DFT results

Compound, Space group, Method, Result
Sc₄GeCl₆, Pbam, r²SCAN+rVV10, distance between the nearest scandium and germanium atoms 2.54 Å; distance between the nearest scandium and chlorine atoms 2.59 Å
Sc₃Pd₁₂Al, P4/mmm, r2SCAN meta-GGA, imaginary dielectric function ε_2 (interband only) at 0.5 eV 67; imaginary dielectric function ε_2 (interband only) at 0.75 eV 22; imaginary dielectric function ε_2 (interband only) at 1 eV 13; imaginary dielectric function ε_2 (interband only) at 1.25 eV 12; imaginary dielectric function ε_2 (interband only) at 1.5 eV 16; imaginary dielectric function ε_2 (interband only) at 2 eV 27
Y₅CoSe₄, I4/m, r2SCAN meta-GGA, average Bader volume of Y 16.5 Å3; average Bader volume of Co 31.1 Å3; average Bader volume of Se 32.3 Å3
Ca10(AsO4)6(CO3), P1, r2SCAN meta-GGA, V_zz at the C nucleus 3.27 ×10²¹ V/m²; C-site field-gradient asymmetry parameter 0.11
C₆H₄BrCu₂N₅, Cc, r²SCAN+rVV10, electron effective mass along a 2.3 m_0; electron effective mass along [010] 10 m_0; electron effective mass perpendicular to the ab plane 32 m_0
V4Mo3Ir, P4/mmm, r2SCAN meta-GGA, spectral extent of optical hyperbolicity 0.00 eV; average imaginary part of the interband relative permittivity (800–2500 nm) 59
La₅Si₃P, P6₃/mcm, r2SCAN meta-GGA, V_zz at the Si nucleus 2.88 ×10²¹ V/m²; Si-site field-gradient asymmetry parameter 0.22; V_zz at the P nucleus -0.98 ×10²¹ V/m²; P-site field-gradient asymmetry parameter 0.00
C21H16NOP, P-1, r²SCAN+rVV10, average volume per atom 10 Å^3/atom
Sc₃OsC₄, C2/m, r2SCAN meta-GGA, average Bader volume of Sc 9.4 Å3; average Bader volume of Os 17.2 Å3; average Bader volume of C 11.8 Å3
Li₂CoBr₄, P2/m, r²SCAN+U, net spin moment 0.0 μB/atom
SrCuF4, Cmc21, r²SCAN+U, max. atomic-sphere spin moment m_s 0.80 μB; stabilization energy of the best altermagnetic state over the best competing magnetic state -11 meV per magnetic atom
Sb₃Te₂Se₂, C2/m, r²SCAN+rVV10, average volume per atom 31 Å^3/atom
RbAcTa2O7, P4/mmm, r2SCAN meta-GGA, splitting of the top two valence bands 0.00 eV
La₃AuC, C2/m, r2SCAN meta-GGA, average Bader charge of La 1.19 e; average Bader charge of Au -1.56 e; average Bader charge of C -1.99 e
LiScHfS4, Imma, r²SCAN + SOC, spin-orbit split-off energy 0.12 eV; valence-band spin splitting Δ_v 0.00 meV; linear spin-splitting coefficient for holes 0.00 eV Å; spin splitting of the conduction band 0.00 meV; conduction-band spin-splitting coefficient α 0.00 eV Å
C₁₇H₁₆N₄S, P-1, r²SCAN+rVV10, convex hull distance ΔE_hull 202 meV per atom; atomization energy per atom 5.02 eV per atom; volumetric mass density 1.40 g/cc
HfVB3, Cmcm, r2SCAN meta-GGA, Hf 5d orbital occupancy per atom 3.1; centroid of the occupied Hf 5d PDOS (E_F = 0) -4.28 eV; V 3d orbital occupancy per atom 3.8; centroid of the occupied V 3d PDOS (E_F = 0) -2.29 eV; B 2p orbital occupancy per atom 2.5; centroid of the occupied B 2p PDOS (E_F = 0) -4.81 eV
BiGaO3, R-3, r²SCAN+rVV10, electron band mass 1.10 m_0
Al₂O₃, C2/m, r²SCAN shifted to the HSE06 gap, direct absorption onset at α = 1 μm⁻¹ 6.70 eV; calculated excess of the optical onset over the energy gap 0.12 eV; direct absorption onset at α = 10 μm⁻¹ 7.85 eV; direct absorption coefficient at 589 nm 0.00 per μm; limiting efficiency of a 0.5-micrometre-thick solar cell based on the direct absorption spectrum 0.0 %
LaCuAs₂, P4/nmm, r2SCAN meta-GGA, La 5d orbital occupancy per atom 2.1; La 4f orbital occupancy per atom 0.2; centroid of the occupied La 4f PDOS (E_F = 0) -1.69 eV; Cu 3d orbital occupancy per atom 9.7; centroid of the occupied Cu 3d PDOS (E_F = 0) -2.88 eV; As 4s orbital occupancy per atom 1.6
Hf₄RhGa₃, Pmm2, r2SCAN meta-GGA, Hf 5d partial density of states at the Fermi level per eV per Hf atom 0.72; Rh 4d partial density of states at the Fermi level per eV per Rh atom 0.31; Ga 4s partial density of states at the Fermi level per eV per Ga atom 0.009; Ga 4p partial density of states at the Fermi level per eV per Ga atom 0.20
orthorhombic Li₃CrF₆, -, r²SCAN+U, V_zz at the Cr nucleus 1.22 ×10²¹ V/m²; Cr-site field-gradient asymmetry parameter 0.30; Cr NQCC (absolute value) 4.44 MHz; highest Cr NQR frequency 2.25 MHz
Sr₅Ta₄O₁₅, P-3m1, r²SCAN shifted to the HSE06 gap, "ordinary refractive index at 589 nm 2.09; n (E ∥ c, λ = 589 nm) 2.01"
SrCu(TeO₃)₂, C2/c, r2SCAN meta-GGA, electron effective mass along [010] 26 m_0